Simulation summary

bare (0001) surface of α-Al2O3, Al atom (in C4H10AlO; bonded to O and C, and to 3 O of the surface) of reacted AlMe2(OiPr) (split into C4H10AlO (on Al and O) and CH3 (on Al)), coverage = 0.73/nm2; HSE06 ΔSCF on r²SCAN+rVV10 geometries (remark: its lab check passed, but had no case like this; its calibration, in a metal, may not carry over; other products may be lower); Al 2p3/2 XPS binding energy referred to the vacuum level of the surface before adsorption and calibrated to a single measured peak: 79.95 eV